Calculated properties

According to r2SCAN+D3(BJ), monoclinic Ag2CS3 (space group P21/m) has a cell length a of 3.875 Å, a b-axis lattice constant of 11.23 Å, a c lattice constant of 5.562 Å, a crystallographic density Dx of 4.489 g/cm³, an average nearest-neighbor distance ⟨dNN⟩ of 1.943 Å and a lattice parameter β (conventional cell) of 98.09 degrees.

According to DFT (r2SCAN), V3Zn6Al2Ga (space group C2/m) (-1.5% biaxial strain in the (001) plane) has a cell length a of 9.251 Å, a b-axis lattice constant of 5.245 Å, a c lattice constant of 6.638 Å, a crystallographic density Dx of 6.899 g/cm³, an average nearest-neighbor distance ⟨dNN⟩ of 2.619 Å and a minimum first-shell distance around Al of 2.622 Å.

Experimentally, In2O3 (cubic, Tl2O3 type, Ia-3) at ambient pressure has a density of 7.143 g/cm³. According to hybrid DFT (HSE06), hexagonal indium oxide (In2O3) (space group P63/mmc) (at 4 GPa) has a cell length a of 3.485 Å, a c lattice constant of 12.40 Å, a crystallographic density Dx of 7.067 g/cm³, an average nearest-neighbor distance ⟨dNN⟩ of 2.106 Å, a minimum first-shell distance around In of 2.012 Å and a largest In–ligand distance in the first coordination shell of 2.231 Å.

At the hybrid DFT (HSE06) level, tetragonal CdIn2SiAs4 (space group I-42m) shows a cell length a of 6.014 Å, a c lattice constant of 11.59 Å, a crystallographic density Dx of 5.307 g/cm³, an average nearest-neighbor distance ⟨dNN⟩ of 2.473 Å and an average distance d_avg from As to the 4 nearest atoms of 2.578 Å.

According to DFT (r2SCAN), GeSi7 (space group Pmm2) has a cell length a of 3.866 Å, a b-axis lattice constant of 7.729 Å, a c lattice constant of 5.462 Å, a crystallographic density Dx of 2.739 g/cm³ and an average nearest-neighbor distance ⟨dNN⟩ of 2.358 Å.

At the DFT (r2SCAN) level, Pt2CuIn (space group I4/mmm) shows a cell length a of 4.063 Å, a c lattice constant of 7.468 Å, a crystallographic density Dx of 15.31 g/cm³, an average nearest-neighbor distance ⟨dNN⟩ of 2.759 Å and a shortest interatomic distance involving Pt of 2.759 Å.

At the DFT (PBEsol) level, monoclinic Ba2N2Cl (space group C2/c) shows a cell length a of 15.38 Å, a b-axis lattice constant of 4.228 Å, a c lattice constant of 7.110 Å, a crystallographic density Dx of 4.967 g/cm³, an average nearest-neighbor distance ⟨dNN⟩ of 2.160 Å and a lattice parameter β (conventional cell) of 102.0 degrees.

In experiments on ZnO (P63mc), a = 3.25, c = 5.2 Å and the density is 5.68 g/cm³ (zincite, from specific gravity). According to DFT (r2SCAN), wurtzite ZnO (space group P63mc) has a cell length a of 3.243 Å, a c lattice constant of 5.219 Å, a crystallographic density Dx of 5.685 g/cm³, an average nearest-neighbor distance ⟨dNN⟩ of 1.975 Å and an average distance d_avg from Zn to the 4 nearest atoms of 1.977 Å.

According to DFT (r2SCAN), triclinic In2AlGaSe6 (space group P1) (at 8 GPa) has a cell length a of 6.531 Å, a b-axis lattice constant of 6.564 Å, a c lattice constant of 6.575 Å, a crystallographic density Dx of 5.713 g/cm³, an average nearest-neighbor distance ⟨dNN⟩ of 2.368 Å and a minimum first-shell distance around Al of 2.285 Å.

At the DFT (PBEsol) level, SrCaMg2 (space group C2/m) shows a cell length a of 8.091 Å, a b-axis lattice constant of 8.117 Å, a c lattice constant of 3.988 Å, a crystallographic density Dx of 2.236 g/cm³, an average nearest-neighbor distance ⟨dNN⟩ of 3.489 Å and an average distance d_avg from Sr to the 14 nearest atoms of 3.722 Å.

At the rVV10 level, orthorhombic Tl2ICl (space group Amm2) shows a cell length a of 5.041 Å, a b-axis lattice constant of 4.539 Å, a c lattice constant of 12.52 Å, a crystallographic density Dx of 6.623 g/cm³, an average nearest-neighbor distance ⟨dNN⟩ of 3.163 Å and a minimum first-shell distance around Tl of 3.016 Å.

According to DFT (r2SCAN), CoVO3 (space group R-3) has a cell length a of 4.971 Å, a c lattice constant of 13.73 Å, a crystallographic density Dx of 5.353 g/cm³ and an average nearest-neighbor distance ⟨dNN⟩ of 1.897 Å.

According to DFT (r2SCAN), orthorhombic MoNi (space group Pmma) has a cell length a of 4.251 Å, a b-axis lattice constant of 2.604 Å, a c lattice constant of 4.652 Å, a crystallographic density Dx of 9.971 g/cm³, an average nearest-neighbor distance ⟨dNN⟩ of 2.581 Å and a minimum first-shell distance around Ni of 2.570 Å.

In the lab, unstrained MoP (hP2, P-6m2) shows a = 3.23 Å. In the lab, unstrained MoP (hexagonal, P-6m2) shows a density of 7.34 g/cm³ (298 K). At the DFT (r2SCAN) level, MoP (space group P-6m2) (-3% biaxial strain in the (11-20) plane) shows a cell length a of 3.186 Å, a c lattice constant of 3.084 Å, a crystallographic density Dx of 7.566 g/cm³, an average nearest-neighbor distance ⟨dNN⟩ of 2.404 Å, a minimum first-shell distance around P of 2.404 Å and a largest P–ligand distance in the first coordination shell of 2.429 Å.

According to DFT (PBEsol), AuAg2In (space group F222) has a cell length a of 5.829 Å, a b-axis lattice constant of 5.846 Å, a c lattice constant of 8.340 Å, a crystallographic density Dx of 12.33 g/cm³, an average nearest-neighbor distance ⟨dNN⟩ of 2.914 Å and an average distance d_avg from Ag to the 12 nearest atoms of 2.929 Å.

At the DFT (r2SCAN) level, rhombohedral RuCo2Ni2 (space group R-3m) shows a cell length a of 2.536 Å, a c lattice constant of 30.68 Å, a crystallographic density Dx of 9.806 g/cm³, an average nearest-neighbor distance ⟨dNN⟩ of 2.481 Å, a minimum first-shell distance around Ru of 2.536 Å and a largest Ru–ligand distance in the first coordination shell of 2.579 Å.

According to DFT (r2SCAN), tetragonal PtSe (space group P42/mmc) has a cell length a of 3.669 Å, a c lattice constant of 6.432 Å, a crystallographic density Dx of 10.51 g/cm³, an average nearest-neighbor distance ⟨dNN⟩ of 2.440 Å and an average distance d_avg from Se to the 4 nearest atoms of 2.440 Å.

According to hybrid DFT (HSE06), monoclinic Cu2ZnSiS2Te2 (space group C2) has a cell length a of 12.48 Å, a b-axis lattice constant of 5.627 Å, a c lattice constant of 5.600 Å, a crystallographic density Dx of 5.037 g/cm³, an average nearest-neighbor distance ⟨dNN⟩ of 2.325 Å and a lattice parameter β (conventional cell) of 115.2 degrees.

In experiments on unstrained TiS3 (P21/m), the density is 3.25 g/cm³ (x-ray). At the r2SCAN+D3(BJ) level, TiS3 (space group Cmcm) (+0.75% biaxial strain in the (010) plane) shows a cell length a of 5.011 Å, a b-axis lattice constant of 17.62 Å, a c lattice constant of 3.425 Å, a crystallographic density Dx of 3.163 g/cm³, an average nearest-neighbor distance ⟨dNN⟩ of 2.245 Å and a minimum first-shell distance around S of 2.034 Å.

At the DFT (r2SCAN) level, tetragonal TiSiC2 (space group P-4m2) shows a cell length a of 3.190 Å, a c lattice constant of 4.619 Å, a crystallographic density Dx of 3.531 g/cm³, an average nearest-neighbor distance ⟨dNN⟩ of 1.942 Å, a minimum first-shell distance around C of 1.913 Å and a largest C–ligand distance in the first coordination shell of 2.029 Å.

In experiments on Ru2Ge3 (P-4c2), a = 5.709 Å (tetragonal Ru2Si3 type, x-ray diffraction). In experiments on Ru2Ge3 (orthorhombic, Pbcn), the density is 9.23 g/cm³. According to hybrid DFT (HSE06), tetragonal Ru2Ge3 has a cell length a of 5.707 Å, a c lattice constant of 9.228 Å, a crystallographic density Dx of 9.283 g/cm³, an average nearest-neighbor distance ⟨dNN⟩ of 2.400 Å, a minimum first-shell distance around Ge of 2.375 Å and a largest Ge–ligand distance in the first coordination shell of 2.583 Å.

According to DFT (r2SCAN), trigonal SnSi5C6 (space group P3m1) has a cell length a of 3.159 Å, a c lattice constant of 15.59 Å, a crystallographic density Dx of 4.082 g/cm³ and an average nearest-neighbor distance ⟨dNN⟩ of 1.896 Å.

At the DFT (r2SCAN) level, Rh5Cu (space group P4/mmm) (at 4 GPa) shows a cell length a of 2.677 Å, a c lattice constant of 11.05 Å, a crystallographic density Dx of 12.12 g/cm³ and an average nearest-neighbor distance ⟨dNN⟩ of 2.627 Å.

At the DFT (r2SCAN) level, tetragonal Ba4SbBiO (space group I4mm) shows a cell length a of 5.268 Å, a c lattice constant of 18.86 Å, a crystallographic density Dx of 5.686 g/cm³ and an average nearest-neighbor distance ⟨dNN⟩ of 3.035 Å.

Experimentally, InAs (F-43m) has a density of 5.66 g/cm³ (given as specific gravity). At the DFT (r2SCAN) level, rock-salt indium arsenide (space group Fm-3m) shows a cell length a of 5.687 Å, a crystallographic density Dx of 6.852 g/cm³, an average nearest-neighbor distance ⟨dNN⟩ of 2.843 Å and an average distance d_avg from As to the 6 nearest atoms of 2.843 Å.

At the DFT (PBEsol) level, Sn4Se3Te (space group R-3m) shows a cell length a of 4.269 Å, a c lattice constant of 41.61 Å, a crystallographic density Dx of 6.367 g/cm³, an average nearest-neighbor distance ⟨dNN⟩ of 2.997 Å, a minimum first-shell distance around Se of 2.979 Å and a largest Se–ligand distance in the first coordination shell of 2.983 Å.

At the DFT (r2SCAN) level, In3NPAs (space group Cm) shows a cell length a of 13.34 Å, a b-axis lattice constant of 3.995 Å, a c lattice constant of 5.618 Å, a crystallographic density Dx of 5.678 g/cm³, an average nearest-neighbor distance ⟨dNN⟩ of 2.321 Å and an average distance d_avg from As to the 4 nearest atoms of 2.615 Å.

According to DFT (r2SCAN), tetragonal BaYAg2 (space group P4/mmm) has a cell length a of 3.797 Å, a c lattice constant of 7.842 Å, a crystallographic density Dx of 6.492 g/cm³, an average nearest-neighbor distance ⟨dNN⟩ of 3.200 Å and an average distance d_avg from Ag to the 5 nearest atoms of 3.083 Å.

According to DFT (r2SCAN), orthorhombic YMoN3 (space group Ama2) has a cell length a of 3.741 Å, a b-axis lattice constant of 14.45 Å, a c lattice constant of 5.405 Å, a crystallographic density Dx of 5.157 g/cm³, an average nearest-neighbor distance ⟨dNN⟩ of 1.943 Å and a minimum first-shell distance around N of 1.776 Å.

When ZrO2 (baddeleyite, P21/c) at ambient pressure is measured, the density is 5.826 g/cm³. At the DFT (r2SCAN) level, rutile-type zirconia (at 4 GPa) shows a cell length a of 4.834 Å, a c lattice constant of 3.249 Å, a crystallographic density Dx of 5.391 g/cm³, an average nearest-neighbor distance ⟨dNN⟩ of 2.089 Å, a minimum first-shell distance around O of 2.089 Å and a largest O–ligand distance in the first coordination shell of 2.099 Å.

According to DFT (r2SCAN), rhombohedral AgLaO2 (space group R-3m) has a cell length a of 3.820 Å, a c lattice constant of 18.46 Å, a crystallographic density Dx of 5.953 g/cm³ and an average nearest-neighbor distance ⟨dNN⟩ of 2.138 Å.

At the DFT (r2SCAN) level, BaTiNb2O8 (space group P-3m1) (+1.5% uniaxial strain along [11-20]) shows a cell length a of 5.761 Å, a c lattice constant of 7.036 Å, a crystallographic density Dx of 4.051 g/cm³, an average nearest-neighbor distance ⟨dNN⟩ of 1.922 Å, a minimum first-shell distance around Ti of 1.942 Å and a largest Ti–ligand distance in the first coordination shell of 1.950 Å.